When Br migration by the interstitial mechanism in Pt in Fm-3m is calculated with PBEsol on rescaled r2SCAN geometries (remark: not checked against measurements; run without spin, though r2SCAN would give the crystal moments; the small cell strains the interstitial, raising its energy; the small cell strains the saddle, raising its energy), the classical energy barrier to three-dimensional migration (no ZPE) is 0.52 eV and the migration energy E_m for three-dimensional diffusion including r2SCAN ZPE is 0.50 eV.